Calculated properties

Task: estimate the DFT-r2SCAN result for V₂WMo₃ (space group Cmmm).
Answer: shear modulus 106 GPa, Young's modulus 279 GPa, Poisson ratio 0.32, density 10.7 g/cm³, hydrostatic bulk modulus 257 GPa and universal anisotropy index 0.41

Q: What does DFT-r2SCAN give for ScAgGa (space group Imm2)?
A: The shear modulus is 50.0 GPa, the Young's modulus is 127 GPa, the Poisson ratio is 0.27, the density is 6.66 g/cm³, the hydrostatic bulk modulus is 91.6 GPa and the universal anisotropy index is 0.13.

Q: What does r2SCAN+rVV10 give for vacancy-ordered double perovskite Cs₂SnI₆?
A: The shear modulus is 7.4 GPa, the Young's modulus is 18.8 GPa, the Poisson ratio is 0.28, the density is 4.86 g/cm³, the hydrostatic bulk modulus is 14.0 GPa and the universal anisotropy index is 0.87.

Task: estimate the DFT-r2SCAN result for Mg2Rh3Ga (space group P4/mmm).
Answer: shear modulus 80.7 GPa, Young's modulus 205 GPa, Poisson ratio 0.27, density 8.28 g/cm³, hydrostatic bulk modulus 150 GPa and universal anisotropy index 0.08

Q: What does DFT-r2SCAN give for Mg₄CuIn₃ (space group P4/mmm)?
A: The shear modulus is 17.3 GPa, the Young's modulus is 46.8 GPa, the Poisson ratio is 0.35, the density is 5.04 g/cm³, the hydrostatic bulk modulus is 52.0 GPa and the universal anisotropy index is 1.2.

Q: What does DFT-r2SCAN give for TcAl12 (space group Im-3)?
A: The shear modulus is 82.3 GPa, the Young's modulus is 195 GPa, the Poisson ratio is 0.18, the density is 3.35 g/cm³, the hydrostatic bulk modulus is 103 GPa and the universal anisotropy index is 0.02.

Task: estimate the DFT-r2SCAN result for Ti₂Mn₂CoIrSi₂ (space group P4̄m2).
Answer: shear modulus 145 GPa, Young's modulus 365 GPa, Poisson ratio 0.25, density 8.80 g/cm³, hydrostatic bulk modulus 248 GPa and universal anisotropy index 0.01

Task: estimate the DFT-r2SCAN result for SrHfS3 (space group C2/m).
Answer: shear modulus 29.3 GPa, Young's modulus 72.9 GPa, Poisson ratio 0.24, density 4.93 g/cm³, hydrostatic bulk modulus 40.5 GPa and universal anisotropy index 1.7